{"compound": "interstitial N at the coincidence interface of tetragonal MoSi2(110) with N-terminated TiN(111)", "system": "most stable interstitial site, one solute atom per 0.71 nm², matched at 4:9 surface cells, rotated by 0.1°, TiN strained by 0.9% and 0.6%", "method": "DFT-r2SCAN", "remark": "not checked against measurements; an idealized interface, with no sites tried inside the TiN", "E_seg relative to a bulk MoSi2 interstitial site (negative = bound) [eV]": -3.43}
{"compound": "F interstitial in the (211) twin boundary of MoSi2 with the C11b structure", "system": "solute concentration at the boundary of 1 atom/0.85 nm²", "method": "DFT-r2SCAN", "remark": "not checked against measurements", "lowest segregation energy relative to an interstitial site in bulk MoSi2 (negative = favored) [eV]": -3.06}
{"compound": "interstitial C at the coincidence interface of tetragonal MoSi2(110) with bcc Ta(110)", "system": "most stable interstitial site, one solute atom per 1.06 nm², matched at 3:7 surface cells, rotated by 24.7°, Ta strained by 1.4% and -3.1%", "method": "DFT-r2SCAN", "remark": "not checked against measurements; an idealized interface, with no sites tried inside the Ta", "E_seg relative to a bulk MoSi2 interstitial site (negative = bound) [eV]": -5.03}
{"compound": "interstitial F at the coincidence interface of tetragonal MoSi2(110) with Ti(0001)", "system": "area per solute 0.71 nm², surface cell ratio 4:9, relative rotation 0.1°, residual Ti strain 2.8% / 2.5%", "method": "DFT-PBEsol", "remark": "not checked against measurements; an idealized interface, with no sites tried inside the Ti", "lowest segregation energy relative to an interstitial site in bulk MoSi2 (negative = favored) [eV]": -6.02}
{"compound": "interstitial N at the coincidence interface of tetragonal MoSi2(110) with Ta-terminated WC-type TaN(0001)", "system": "most stable interstitial site, one solute atom per 0.71 nm², matched at 4:9 surface cells, rotated by 0.1°, TaN strained by 2.8% and 2.5%", "method": "DFT-r2SCAN", "remark": "not checked against measurements; an idealized interface, with no sites tried inside the TaN", "E_seg relative to a bulk MoSi2 interstitial site (negative = bound) [eV]": -4.48}
{"compound": "interstitial B at the metastable form of the coincidence interface of tetragonal MoSi2(110) with O-terminated α-quartz SiO2(0001)", "system": "most stable interstitial site, one solute atom per 1.59 nm², matched at 9:7 surface cells, rotated by 19°, SiO2 strained by 4.4% and 4%", "method": "DFT-r2SCAN", "remark": "not checked against measurements; an idealized interface, with no sites tried inside the SiO2; the partner has distorted; the clean interface may be only metastable; the host has moments that may be an artifact", "E_seg relative to a bulk MoSi2 interstitial site (negative = bound) [eV]": -2.46}